Simulation summary

[G0W0 from r2SCAN] orthorhombic InO4V: offset of the lowest direct bandgap above the fundamental bandgap in one-shot GW before excitonic corrections = 0.00 eV
[G0W0 from r2SCAN] ilmenite MgO3Sn: offset of the lowest direct bandgap above the fundamental bandgap in one-shot GW before excitonic corrections = 0.23 eV
[G0W0 from r2SCAN] triclinic Li4O7P2 [P-1]: offset of the lowest direct bandgap above the fundamental bandgap in one-shot GW before excitonic corrections = 0.03 eV
[G0W0 from r2SCAN] LiZnSb [F-43m]: offset of the lowest direct bandgap above the fundamental bandgap in one-shot GW before excitonic corrections = 0.09 eV
[G0W0 from r2SCAN] tetragonal Bi2OSe2 [P4/nmm]: offset of the lowest direct bandgap above the fundamental bandgap in one-shot GW before excitonic corrections = 0.02 eV
[G0W0 from r2SCAN] triclinic Ba3O4P2Se4 [P-1]: offset of the lowest direct bandgap above the fundamental bandgap in one-shot GW before excitonic corrections = 0.00 eV
[G0W0 from r2SCAN] tetragonal LiO2Sc [I41/amd]: offset of the lowest direct bandgap above the fundamental bandgap in one-shot GW before excitonic corrections = 0.00 eV
[G0W0 from r2SCAN] cubic ordered In1.5Ga0.5O3 [Ia-3]: offset of the lowest direct bandgap above the fundamental bandgap in one-shot GW before excitonic corrections = 0.08 eV